{"formula": "Pt(111), 50 °C, 100 Pa", "xc": "PBE", "minimum exchange energy with the second layer [eV]": 0.00, "barrier height for OH + H [eV]": 0.24, "log10 of the surface cleaning time in seconds": 3.21}